Crystal  Space group  Case  Theory  Result
Cs3TeO4F  P-43m  neutral fluorine self-interstitial, 36-atom supercell  r²SCAN+rVV10  total magnetic moment per cell 1 μ_B; largest single-site spin moment (m_max) 0.580 μ_B
Bi4Y5S  I4/m  neutral missing yttrium atom (next to 4 Bi and 2 S), relative to the pure elements, supercell of 30 atoms  DFT-PBEsol  energy of formation 2.55 eV